With r2SCAN+U, we obtain for Mn₂PaF₁₁ (No. 15) an average QTAIM atomic volume of Mn of 7.8 Å3, an average QTAIM atomic volume of Pa of 14.6 Å3 and an average QTAIM atomic volume of F of 13.8 Å3.
With r²SCAN, we obtain for Pt₅CuZn₄ (No. 123) an average QTAIM atomic volume of Pt of 18.0 Å3, an average QTAIM atomic volume of Cu of 10.2 Å3 and an average QTAIM atomic volume of Zn of 10.0 Å3.
Calculations on Ca₂Au₆Al₃ (No. 167) with r²SCAN yield an average QTAIM atomic volume of Ca of 13.9 Å3, an average QTAIM atomic volume of Au of 27.4 Å3 and an average QTAIM atomic volume of Al of 8.0 Å3.
Calculations on Chevrel-phase YMo₆S₈ with r²SCAN yield an average QTAIM atomic volume of Y of 15.4 Å3, an average QTAIM atomic volume of Mo of 13.2 Å3 and an average QTAIM atomic volume of S of 22.3 Å3.